Computed values

crystal	system	functional	remark	thermodynamically stable charge state for all Fermi levels in the gap of amorphous Si3N4 [e]
near-interface O_N in the SiO2/Si3N4 system	at a depth of 0.4 Å in amorphous Si3N4 from interface 2, 3-fold coordinated by Si	HISS	one site in one model; shallow levels aren't counted	1